Computed values

Crystal; Symmetry; System; Functional; Result
Cd3Zn3SeSTe4; Pm; (1+1) SL; Stillinger-Weber (force field); compression modulus 57 GPa
V3Cr3Sn2; R-3; (2+2) SL; SevenNet-0 (machine-learned potential); heat of formation 0.0 eV per atom
MnZnMo2O8; P-1; 2 + 2 superlattice; PBEsol; net magnetic moment μ 0.4 μB/atom
MgAsP; C222; (2+2) SL; SG4; theoretical energy band gap 0.9 eV
YLuLa6O2; Pmma; (2+2) SL; r2SCAN+D3(BJ)-ATM; density of states within about 0.4 eV of the Fermi energy 0.884 states/eV per atom
PtNi4; I4/m; -; PBEsol; volume per atom 11 A^3/atom
Cu6InSn; P-6m2; (1+1) SL; r2SCAN; volume per atom 14 A^3/atom
MnCo2Sn; P4/mmm; -; PBEsol; "polycrystalline transverse sound velocity 3.047 km s⁻¹; Debye temperature from elastic wave velocities 431.7 K"